Calculated properties

With r2SCAN, we obtain for cubic lead hafnate (Pm-3m) (at 4 GPa, starting from Pmmm) (remark: doubtful: it includes the strain energy of another functional's geometry) an enthalpy difference with respect to the Pm-3m structure of -0.01 meV per atom.
With WC, we obtain for tetragonal SrSnO3 (I4/mcm) (at 2.5 GPa) (remark: doubtful: it includes the strain energy of another functional's geometry) an enthalpy difference with respect to the Pm-3m structure of -49.96 meV per atom.